Calculated properties

At the r2SCAN+rVV10 level, Na2Ga3Sb3 (Pnma) shows a conduction-band effective mass along b of 0.13 m_0, an electron effective mass along c of 0.24 m_0 and an electron effective mass along a of 0.25 m_0.
At the r2SCAN+rVV10 level, P4N4F8 (P21/c) shows a splitting of the top two valence bands of 0.00 eV.
At the r2SCAN meta-GGA level, potassium rhodium oxide (K3RhO4) (P-1) shows a mean net atomic charge of K from Bader analysis of 0.84 e, a mean net atomic charge of Rh from Bader analysis of 1.65 e and a mean net atomic charge of O from Bader analysis of -1.04 e.
According to HSE06 hybrid DFT, rubidium neodymium sulfide (RbNdS2) (R-3m) (remark: 4f levels left out) has a calculated band gap Eg of 3.12 eV.